Simulation summary

formula	symmetry	theory	permittivity at 633 nm (ε1)	permittivity at 633 nm (ε2)
Ca3Pd2As4	C2/m	r2SCAN meta-GGA	7.5	14